{"compound": "monoclinic GaRh2Sr2(1 0 0) slab", "space_group": "C2/c, #15", "method": "r2SCAN+rVV10", "work function [eV]": 2.9}
{"compound": "Ni2NbAl", "space_group": "Fm-3m", "system": "(111) surface, no spin", "method": "r²SCAN", "work function [eV]": 4.6}
{"compound": "Dy3Ni3Ga8", "space_group": "Immm", "system": "(123) surface, no spin", "method": "r²SCAN", "work function [eV]": 4.1}
{"compound": "cubic Ni2Nb(3 1 1) slab", "space_group": "Fd-3m, #227", "method": "r²SCAN", "work function [eV]": 4.4}
{"compound": "orthorhombic AgLa2N(1 5 0) slab", "space_group": "Cmcm, #63", "method": "r²SCAN", "work function [eV]": 2.5}
{"compound": "FeCoAl2", "space_group": "P4/mmm", "system": "(112) surface", "method": "r²SCAN", "work function [eV]": 4.3}
{"compound": "Ba5ScO6", "space_group": "C2/m", "system": "(021) surface", "method": "r²SCAN", "work function [eV]": 2.6}
{"compound": "La3IrCu5", "space_group": "P-6m2", "system": "(11-26) surface", "method": "r²SCAN", "work function [eV]": 3.1}
{"compound": "tetragonal Zr2Si(1 1 2) slab", "space_group": "I4/mcm, #140", "method": "r²SCAN", "work function [eV]": 3.3}
{"compound": "rock salt InAs(1 1 0) slab", "method": "r2SCAN+rVV10", "work function [eV]": 4.5, "experiment": "InAs (F-43m): work function = 4.9 eV (single crystal, (110) face, n-type)"}
{"compound": "orthorhombic Ga5Ni3Zr2(0 1 0) slab", "space_group": "Cmc21, #36", "system": "spin-paired calculation", "method": "r²SCAN", "work function [eV]": 4.6}
{"compound": "MgPd2In3", "space_group": "Cmcm", "system": "(010) surface", "method": "r²SCAN", "work function [eV]": 4.3}